## RbK2I3 in P-3m1
PBEsol results
conduction-band effective mass: 0.32 mₑ

## β′-TiCu4
PET-MAD-S 1.6 (machine-learned potential) results
B_0: 146 GPa

## HgPO2I in P2_1/m
HSE06+D3 results
computed bandgap energy: 2.4 eV

## Ni2CuAl3 in Cmmm, P = 5 GPa
HISS results
computed bandgap energy: 0.0 eV

## Sr2SeS2 in C2/m
PBEsol results
B_0: 49 GPa

## 1T-SnSe2 in P-3m1
rVV10 results
remark: doubtful: the gap is so narrow that the bands may be crossed or inverted
computed bandgap energy: 0.1 eV
lab value: band gap 1.03 eV (n-type)

## HfPdAgAl in F-43m
HSE06 results
V/N: 17 Å³/atom

## In6As5Sb in Pmm2
B3PW91 results
remark: doubtful
computed minimum vertical band gap: 0.554 eV